Computed values

crystal	space group	method	remark	mean electron mass [electron masses]
CoSb2O3Br2	P-1	HISS	not the ground state	0.59